orthorhombic Ta3N5
functional: the study of doping limits (r2SCAN, against HSE06's band edges)
n-type doping limit below the CBM: -0.60 eV
p-type pinning energy relative to the VBM: 1.38 eV
min(n-type doping limit below CBM, p-type doping limit above VBM): -0.60 eV

Lu8Al4C9 (P2/m, no. 10)
functional: r2SCAN
remark: the magnetic order is undecided
net magnetization: 0.03 μ_B/atom